Calculated properties

crystal & system & method & net Bader charge on the Ba atom [e] & displacement of the Ba atom away from the surface [angstrom] & shortest Ba-surface bond distance, d_min [angstrom] & number of remaining Ba–surface bonds \\
\hline
BaF2(111) surface & top Ba atom (originally bonded to 7 F) carrying 1 I (the surface has 1 F fewer), 1.48 nm² cell & r²SCAN+rVV10 & 1.68 & 0.00 & 2.60 & 6 \\